First-principles data

PET-OMat-S (machine-learned potential) predicts that V<sub>2</sub>Mn<sub>3</sub>Al [Cmmm] has a Voigt–Reuss–Hill shear modulus of 96.91 GPa, a Hill-averaged Young's modulus of 235.8 GPa, a polycrystalline Poisson's ratio ν (Hill average) of 0.216, a polycrystalline longitudinal sound velocity of 6.354 km s⁻¹, a polycrystalline transverse sound velocity of 3.822 km s⁻¹ and a Debye characteristic temperature from elastic data of 545.9 K.

rigid-ion Morse (force field) gives ZnZrO3 [R-3] a Voigt–Reuss–Hill shear modulus of 48.01 GPa, a Hill-averaged Young's modulus of 130.0 GPa, a c<sub>11</sub> of 283.7 GPa, a c<sub>12</sub> of 117.8 GPa, a c<sub>13</sub> of 84.32 GPa and a c<sub>33</sub> of 214.6 GPa.

PET-OMAD-S (machine-learned potential) gives half-Heusler TiIrAs a Voigt–Reuss–Hill shear modulus of 49.03 GPa, a Hill-averaged Young's modulus of 133.0 GPa, a c<sub>11</sub> of 197.0 GPa, a c<sub>12</sub> of 132.9 GPa, a c<sub>44</sub> of 65.16 GPa and a polycrystalline Poisson's ratio ν (Hill average) of 0.356.

DFT-PBEsol predicts that anatase (titanium(IV) oxide) has a Voigt–Reuss–Hill shear modulus of 57.51 GPa, a Hill-averaged Young's modulus of 156.7 GPa, a c<sub>11</sub> of 358.0 GPa, a c<sub>12</sub> of 153.8 GPa and a c<sub>13</sub> of 148.8 GPa. Experimentally, TiO2 (phase not stated) has a shear modulus of 112 GPa. Experimentally, TiO2 (rutile, P42/mnm) has a Young's modulus of 290 GPa.

SevenNet-l3i5 (machine-learned potential) predicts that Hf<sub>3</sub>Ir<sub>2</sub>Cu [P4/mmm] (remark: doubtful: it relaxed to a cell whose proportions differ from the given one's by over 8%) has a Voigt–Reuss–Hill shear modulus of 29.99 GPa, a Hill-averaged Young's modulus of 84.89 GPa, a c<sub>11</sub> of 183.6 GPa, a c<sub>12</sub> of 156.4 GPa, a c<sub>13</sub> of 154.5 GPa and a c<sub>33</sub> of 204.7 GPa.

MACE-MPA-0 (machine-learned potential) gives BaCa<sub>2</sub>Y [P4/mmm] (remark: doubtful: it relaxed to a cell whose proportions differ from the given one's by over 8%) a Voigt–Reuss–Hill shear modulus of 9.21 GPa, a Hill-averaged Young's modulus of 23.68 GPa, a c<sub>11</sub> of 30.27 GPa, a c<sub>12</sub> of 6.78 GPa, a c<sub>13</sub> of 17.10 GPa and a c<sub>33</sub> of 23.47 GPa.

PET-OMat-S (machine-learned potential) predicts that Ga2AlN2As [Imm2] has a Voigt–Reuss–Hill shear modulus of 65.24 GPa, a Hill-averaged Young's modulus of 164.0 GPa, a polycrystalline Poisson's ratio ν (Hill average) of 0.257, an empirical Vickers hardness estimate of 9.852 GPa, a polycrystalline longitudinal sound velocity of 6.274 km s⁻¹ and a polycrystalline transverse sound velocity of 3.587 km s⁻¹.

EAM (force field) predicts that MoNi2 [P6/mmm] has a Voigt–Reuss–Hill shear modulus of 48.42 GPa, a Hill-averaged Young's modulus of 129.2 GPa, a c<sub>11</sub> of 222.5 GPa, a c<sub>12</sub> of 102.7 GPa, a c<sub>13</sub> of 65.63 GPa and a c<sub>33</sub> of 256.0 GPa.

MACE-MPA-0 (machine-learned potential) gives SrLaAgGe [F-43m] a Voigt–Reuss–Hill shear modulus of 22.95 GPa, a Hill-averaged Young's modulus of 58.64 GPa, a c<sub>11</sub> of 72.07 GPa, a c<sub>12</sub> of 29.82 GPa, a c<sub>44</sub> of 24.26 GPa and a polycrystalline Poisson's ratio ν (Hill average) of 0.277.

PET-OMat-S (machine-learned potential) gives Zn<sub>3</sub>Al [P6<sub>3</sub>/mmc] a Voigt–Reuss–Hill shear modulus of 14.02 GPa, a Hill-averaged Young's modulus of 39.29 GPa, a c<sub>11</sub> of 103.6 GPa, a c<sub>12</sub> of 66.41 GPa, a c<sub>13</sub> of 53.87 GPa and a c<sub>33</sub> of 68.52 GPa.

SevenNet-l3i5 (machine-learned potential) gives Ti<sub>3</sub>Ge [Pm-3n] a Voigt–Reuss–Hill shear modulus of 50.20 GPa, a Hill-averaged Young's modulus of 134.0 GPa, a c<sub>11</sub> of 221.7 GPa, a c<sub>12</sub> of 91.96 GPa, a c<sub>44</sub> of 42.24 GPa and a polycrystalline Poisson's ratio ν (Hill average) of 0.335.

DFT (LDA) predicts that Cd3HgS2Te2 [P3m1] has a Voigt–Reuss–Hill shear modulus of 14.76 GPa, a Hill-averaged Young's modulus of 40.44 GPa, a c<sub>11</sub> of 72.61 GPa, a c<sub>12</sub> of 43.56 GPa, a c<sub>13</sub> of 37.13 GPa and a c<sub>33</sub> of 87.11 GPa.

PET-OMat-S+D3(BJ) (machine-learned potential) predicts that YScIn<sub>2</sub>N<sub>4</sub> [C2/m] has a Voigt–Reuss–Hill shear modulus of 92.00 GPa, a Hill-averaged Young's modulus of 233.9 GPa, a polycrystalline Poisson's ratio ν (Hill average) of 0.271, a polycrystalline longitudinal sound velocity of 6.548 km s⁻¹, a polycrystalline transverse sound velocity of 3.670 km s⁻¹ and a Debye characteristic temperature from elastic data of 520.5 K.

PET-OMat-S (machine-learned potential) predicts that ordered In<sub>0.8</sub>Al<sub>0.2</sub>P [I-4m2] has a Voigt–Reuss–Hill shear modulus of 33.99 GPa, a Hill-averaged Young's modulus of 86.33 GPa, a c<sub>11</sub> of 114.6 GPa, a c<sub>12</sub> of 25.59 GPa, a c<sub>13</sub> of 47.68 GPa and a c<sub>33</sub> of 91.97 GPa.

PET-OMat-S (machine-learned potential) gives MnFeIr<sub>2</sub> [I-4m2] a Voigt–Reuss–Hill shear modulus of 183.8 GPa, a Hill-averaged Young's modulus of 450.4 GPa, a c<sub>11</sub> of 473.6 GPa, a c<sub>12</sub> of 226.3 GPa, a c<sub>13</sub> of 162.9 GPa and a c<sub>33</sub> of 420.1 GPa.

PET-OMAD-S (machine-learned potential) predicts that In<sub>4</sub>Ga<sub>3</sub>Sb<sub>3</sub>As<sub>4</sub> [R3m] has a Voigt–Reuss–Hill shear modulus of 23.09 GPa, a Hill-averaged Young's modulus of 59.87 GPa, a c<sub>11</sub> of 81.03 GPa, a c<sub>12</sub> of 32.05 GPa, a c<sub>13</sub> of 30.14 GPa and a c<sub>33</sub> of 95.70 GPa.